optB88-vdW//rev-vdW-DF2 predicts that the reaction MoCl4* + SiCl3* → MoCl3* + SiCl4* on Mo/Si-terminated tetragonal MoSi2(110) (remark: this method puts whole depositions too far uphill) has a ΔEr (each adsorbed species calculated separately) of 0.78 eV. PBE0-D3(BJ)//ωB97X-D3(BJ) gives gaseous Ni(CO)2(NCMe) (name: (acetonitrile)dicarbonylnickel) (remark: not checked against measurements; the double hybrid and the other functionals disagree) a vertical ionisation energy (VIE) of 8.05 eV and an IP_ad (cation rearranges during geometry optimization) of 6.47 eV. HSE06 gives the Au_Ga defect in zinc-blende GaAs (F-43m) (charge 0, spin 1, about C3v symmetry, nucleus: As with 3 Ga at 2.42 to 2.43 Å and 1 Au at 2.47 Å, 2.47 Å from the atom with the most spin) (remark: the ground state is unsure; sensitive to the k-mesh; rough, as it's sensitive to the k-mesh) an eQV_zz/h at the ⁷⁵As nucleus of -56.9 MHz and an EFG asymmetry parameter η of 0.00. r²SCAN gives a single interstitial Zn atom in a-Na2Si2O5 (EF = E_CBM − Eg/2) (remark: not checked against measurements; a learned potential made the glass) an equilibrium charge state of 2 e. PBE0-D3(BJ)/SMD//B3LYP-D4 predicts that the aqueous-phase reaction Si(OH)3-Si(OH)3 + OH⁻ (Si–Si cleavage, Si cluster model) (plus 3 explicit H2O, etchant conc. 1 M, proceeding associatively) (remark: this method missed its lab check) has a relative free energy of the product complex (PC) at 25 °C, with the sum of the isolated reactants set to zero of -148.1 kJ/mol. r²SCAN gives an O atom (bonded to 4 In at 2.05 to 2.30 Å) in amorphous In-Zn oxide (In:Zn = 2:1) (defect-free, quenched sample 3) (remark: such values missed their lab check; a learned potential made the glass) a ¹⁷O C_Q of -3.89 MHz and an EFG asymmetry parameter η of 0.74. optB88-vdW//rev-vdW-DF2 predicts that Ru(C2H5)Cp(CO)2* → Ru(C2H4)Cp(CO)2* + H* on Ru(0001) with 7.5 co-adsorbed CO per nm² (periodic surface cell of 1.59 square nanometres) (remark: the same calculation in rev-vdW-DF2 missed its lab check on clean surfaces' barriers) has an activation barrier relative to the adsorbed reactant of 1.09 eV, an ETS relative to the gas-phase reactant of -1.20 eV and a ΔEa,app (covered − clean), with gas-phase reference states of 0.68 eV. r²SCAN predicts that an O atom (bonded to 1 In and 3 Zn; 2.88 Å from the defect) at an O vacancy holding one H (charge +1; as H on metal; the missing O was bonded to 2 In and 1 Zn; nearest metals Zn at 1.9 Å, In at 2.2 Å, In at 2.5 Å, Zn at 3.2 Å and In at 3.2 Å) in non-crystalline In-Zn oxide of metal composition In:Zn = 5:1 (remark: not checked against measurements; a learned potential made the glass; without the cell's charged background, about 0.2 eV higher per unit of positive charge; with the core hole its sign may differ) has an O 1s BE shift (initial state only) vs. mean O BE of the defect-free film of 0.35 eV and a ΔEB(O 1s, initial state) with respect to the same site in the defect-free cell of 0.08 eV. HSE06 predicts that a Si dangling bond (backed by three O) with added O near the interface of SiO2 on Si0.5Ge0.5(001) strained to Si (3.2 Å into the a-SiO2 from interface 2) (remark: one site in one model; the passivant also bonds to other atoms) has an integrated spin density in charge state -1 of 0.00 Bohr magnetons, an O–Si bond length, the shortest bond of the O atom, in charge state -1 of 1.598 Å and an IAO-based partial atomic charge on O at total charge -1 of -0.93 e. HSE06 predicts that the Pb_Zn defect in zinc-blende ZnS (F-43m) (lowest-energy configuration for each charge state) (remark: not checked against measurements) has a (+2/+1) charge transition level above the VBM at -1.5% hydrostatic volume change of 0.644 eV, a (+2/+1) charge transition level above the VBM at +1.5% hydrostatic volume change of 0.651 eV, an ε(+2/+1) − E_VBM at -2% biaxial (001) strain of 0.585 eV, an ε(+2/+1) − E_VBM at +2% biaxial (001) strain of 0.555 eV, an ε(+2/+1) − E_VBM under [110] uniaxial stress at -1% strain of 0.603 eV and an ε(+2/+1) − E_VBM under [110] uniaxial stress at +1% strain of 0.621 eV. HSE06 gives the W_Ga defect in InGaZnO4 (P2/m) (Ga and Zn ordered in rows, charge +2, spin 1/2, about Cs symmetry, nucleus: Ga with 5 O at 1.85 to 2.14 Å, 3.4 Å from the atom with the most spin, mean of 2 alike) (remark: sensitive to the k-mesh; the isotropic part lacks core polarization) an isotropic hyperfine parameter a(⁶⁹Ga) of 17.2 MHz and a Ga-69 dipolar hyperfine constant A_dip (A∥ = A_iso + 2A_dip) of 0.77 MHz. PBE0-D3(BJ)//ωB97X-D3(BJ) gives gas-phase ligand exchange between TaI5 and SiH(CH3)3 to form TaHI4 and SiI(CH3)3 (remark: not checked against measurements) an activation enthalpy ΔH‡ at 298 K for the singlet pathway from isolated reactants of 30.2 kJ/mol.